First-principles data

[PBEsol] YMnSi (space group P4/nmm): density of states within about 0.2 eV of the Fermi energy = 0.801 states/eV per atom, electron spin polarization in an energy window around E_F = -37.54 %, largest local spin magnetic moment μ_spin = 1.900 μ_B
[optB88-vdW] Cd2Ni3Sn2 (space group C2/m, No. 12), (001)-oriented surface, 4.9 Å film (remark: doubtful: it includes the strain energy of another functional's geometry): surface energy σ = 1.1 J m⁻²
[PBE] Al3InO8Zn2 (space group Cm, No. 8): lattice parameter along the a axis = 17.25 Å, length of lattice vector b = 3.179 Å, lattice parameter c = 5.543 Å
[HSEsol] BrGe3I5 (space group P3m1, No. 156), In dopant on a Ge site (In_Ge) (site 2 of 3), 16.7% In: computed max. energy gap near E_F = 0.202 eV, computed HOMO-LUMO gap = 0.000 eV, largest local spin magnetic moment μ_spin = 0.365 μ_B
[PET-OMAD-S (machine-learned potential)] ZrPtSi (space group Pnma), (001) surface, 11.3 Å film: surface energy σ = 2.4 J m⁻²
[PET-OMAD-S (machine-learned potential)] In2NSb (space group R3m, No. 160): formation energy = 0.3 eV atom⁻¹
[WC] LaTe3, sheet: density of states within about 0.4 eV of the Fermi energy = 0.278 states/eV per atom
[PBEsol] Cd3MgSSe3 (space group R3m, No. 160), (11-20)-oriented surface, 10.6 Å film: E_vac − E_CBM = 4.3 eV